crystal	symmetry	case	theory	remark	surface energy [J/m²]
BiScO3	R3c	(0001) face	r2SCAN+rVV10	-	1.39
Y16Al15TiO48	P-1	(01-1) surface	r²SCAN	-	1.66
MgPdAl	Imma	(112) surface	r²SCAN	-	1.42
Sr15BeCo8Nb8O48	P1	(-111) surface, no spin	r2SCAN+U	may be polar	1.63
NaAsS2	P21/c	(100) face, another cut	r²SCAN	-	0.63
Rb3K3Zn4Sn3Se13	R3m	(11-23) face	r2SCAN+rVV10	may be polar	0.32
Cu2SnSe2S	Cmc21	(001) surface	r²SCAN	-	0.29
Cs3Hg4	C2/m	(10-1) face	r2SCAN+rVV10	-	0.24
CaRuO3	Pnma	(100) face	r²SCAN	-	1.43
Ca8Mg8ZrO4(AsO4)7F8	C2	(201) face	r²SCAN	may be polar	0.74
Sr2Ir3O8	R-3m	(0001) face	r²SCAN	-	0.83
Ba2NpNbO6	C2/m	(111) face	r²SCAN	-	0.89
Na2MoO4	Fd-3m	(100) face	r²SCAN	may be polar	1.38
Ni4Nb2O9	Pbcn	(102) surface	r2SCAN+U+rVV10	-	1.65
KNaBi2Ti4O12	Amm2	(001) surface	r²SCAN	may be polar	0.86
K2ZnSnTe4	I-42m	(100) face	r²SCAN	-	0.21
Mg16Ti7SiO32	C2	(001) surface	r²SCAN	-	1.22
Ta5Nb2W5	C2/m	(001) surface	r²SCAN	-	2.82
Ni3PtGe4	P21/m	(102) face, no spin	r²SCAN	-	1.39
LiPd6Pt	Fm-3m	(100) face	r²SCAN	-	1.75
IrSi64	R-3m	(02-21) face	r²SCAN	-	1.32
Pt3Bi2S2	I213	(110) face	r²SCAN	-	0.62
MgPd6Sn	P4/mmm	(100) face	r²SCAN	-	1.44
Pd5HgSb	P4/mmm	(111) face	r²SCAN	-	1.28
Er3Pd8Sb4	Fm-3m	(210) face	r²SCAN	-	1.19
Ag2Ga2Te3Se	C2	(210) face	r2SCAN+rVV10	-	0.45
Nb5Si3B	P63/mcm	(10-12) surface	GGA-PBEsol	-	2.59
Y2Ag2InSn	P3m1	(01-12) face	r2SCAN+rVV10	-	1.25
Cu2GeTe3	Imm2	(031) face	DFT-LDA	-	0.45
MoSn2	P6222	(10-11) face	r²SCAN	-	1.11
BaCa15Ge16O48	Cm	(021) face	r²SCAN	-	1.28
Y2Pt3Cu	R-3m	(10-17) surface	r²SCAN	-	1.55